Calculated properties

[DFT (r2SCAN)] Lu2MgNi9 in R3m, (11-20) face: γ_surf = 2.09 J/m²